Al2Sc3YN6 (P2/m, #10), neutral Al vacancy (V_Al), 24-atom cell, from the pure elements; BLYP (remark: doubtful: it includes the strain energy of another functional's geometry); formation energy: 6.33 eV
Mg3Ni2In2 (R-3m), (10-11) surface, 11.5 Å film; DFT-HSE06 (remark: doubtful: the cells may differ in a second way, such as a distortion that only some of them made, so their differences needn't come from the stated change); work function: 3.46 eV
SnPb3Se4 (Pmn21, #31), substitutional Sb impurity at the Pb site (Sb_Pb) (site 1 of 2), 1 in 12; DFT-r2SCAN; lattice constant a: 12.34 Å; lattice constant b: 6.173 Å; lattice constant c: 6.173 Å; mean distance from the doped site to its 6 nearest neighbours: 3.045 Å; change in volume per atom: -0.118 %
Nb4O5 (P42/nmc, #137), substitutional As impurity at the O site (As_O) (site 2 of 2), 1 in 20; DFT-PBEsol; density of states within about 0.4 eV of the Fermi level: 0.324 states/eV per atom